First-principles data

compound	space group	system	theory	remark	result
platinum (Pt)	-	substitutional Ga dopant (GaPt), 1 out of 27	LAK	doubtful	density of states within about 0.4 eV of the Fermi level 1.324 states/eV per atom
Ta₂NbC₃(100) slab	C2/m	thickness t = 6.7 Å	PBEsol	-	work function 3.58 eV
ordered In₀.₅Al₀.₅As₀.₅Sb₀.₅	R3m	neutral In-site vacancy (VIn), 28-atom cell, chemical potentials of the pure elements	PBE+D3(BJ)	doubtful: it includes the strain energy of another functional's geometry	formation energy 3.43 eV
Sb₃GaSe₃STe₂	-	2D slab	BLYP	doubtful	ionization potential 4.64 eV
Mn₂CoNiP₂(010) slab	P2₁/m	thickness t = 6.8 Å	r2SCAN	doubtful	work function 4.56 eV
InBGaAl₂P₅	R3m	-	LDA	doubtful: it includes the strain energy of another functional's geometry	formation energy -0.27 eV/atom
VNbCN(112̄0) slab	P3m1	thickness t = 7.3 Å	PET-OMat-S (machine-learned potential)	-	surface energy 2.55 J/m2
Sc₂Ge₂SeS₄	P3m1	-	rVV10	-	volume 21.9 Å³/atom
ordered NiAl₀.₅In₂.₅	P2/m	-	vdW-DF-cx	-	formation energy 0.15 eV/atom
ordered Zr₀.₂₅Ti₀.₇₅O₂	I4̄2m	-	PBE	-	density 4.755 g/cm³; mean distance to the nearest neighbour 1.903 Å; lattice constant a 4.882 Å; lattice constant c 10.63 Å; mean distance from Zr to its 4 nearest neighbours 2.075 Å; mean distance from Ti to its 4 nearest neighbours 1.898 Å
Cd₃Br₄Cl₂	P1̄	2D slab, 1 layer thick	LDA	-	ionization potential 7.54 eV
Se₂S	C2	-	PET-OMAD-S+D3(BJ) (machine-learned potential)	-	volume 21.3 Å³/atom
WC-type NbN	P-6m2	(11-20) surface, 7.3 Å film	LDA	-	density of states within about 0.2 eV of the Fermi level 0.545 states/eV per atom
scheelite zirconium germanate(001) slab	-	thickness t = 7.9 Å	PBE	-	ionization potential 7.31 eV
NbWMo2S8	Pmm2	-	LDA	doubtful	density of states within about 0.4 eV of the Fermi level 0.233 states/eV per atom
CdZnW2O8	P2	-	HSE06@PBE	-	computed widest gap near the Fermi level 4.637 eV; computed gap between filled and empty levels 4.637 eV